Calculated properties

Formula & Case & Functional & Remark & Fermi level above the amorphous HfO$_2$ VBM at which charge states 0 and -1 have equal formation energy [eV] & Fermi level above the amorphous HfO$_2$ VBM at which charge states -1 and -3 have equal formation energy [eV] \\
\hline
V_O–Cl complex near the a-HfO$_2$/a-SiO$_2$ interface & 2.7 Å deep in a-HfO$_2$, measured from interface 1 & HSE06 & one site in one model; the glass itself may hold the carrier; this method missed its lab check & 4.82 & 5.06 \\